Calculations on a Zn atom (bonded to 3 O; to 4 O without the defect; 2.34 Å from the defect) at an O vacancy holding two H (charge 0; as two H on metals; the missing O was bonded to 2 In, 1 Ga and 1 Zn; nearest metals Ga at 1.8 Å, In at 2.2 Å, In at 2.3 Å, Zn at 2.3 Å and In at 3.6 Å) in a-InGaZnO4 cooled at a rate of 270 × 10¹² K/s with DFT-r2SCAN (remark: not checked against measurements; a learned potential made the glass; with the core hole its sign may differ) yield an initial-state Zn 1s binding-energy shift (relative to its element's mean in the defect-free film) of 0.93 eV and an initial-state Zn 1s binding-energy shift (relative to the same atom without the defect) of 0.88 eV.